Crystal, Case, Functional, Remark, log10 of the fraction of formula units in monomeric form at equilibrium at 100 °C, log10 of the fraction of formula units in monomeric form at equilibrium at 200 °C, log10 of the fraction of formula units in monomeric form at equilibrium at 300 °C, log10 of the fraction of formula units in monomeric form at equilibrium at 400 °C
gaseous WBr5, 10 Pa in 100 Pa of N2, r2SCAN-D4//PBE0-D3(BJ), not checked against measurements; spin-orbit coupling is treated only roughly; a ground state's spin is unsure, 0.0, 0.0, 0.0, 0.0
gaseous Ru(CO)4, 10 Pa in 100 Pa of N2, ωB97M-V//PBE0-D3(BJ), not checked against measurements, -7.7, -4.0, -1.6, 0.0
gaseous AlI3, 10 Pa in 100 Pa of N2, PBE0-D3(BJ), not checked against measurements, -1.6, -0.1, 0.0, 0.0
gaseous MoO2Cl2, 10 Pa in 100 Pa of N2, ωB97M(2)//PBE0-D3(BJ), not checked against measurements, 0.0, 0.0, 0.0, 0.0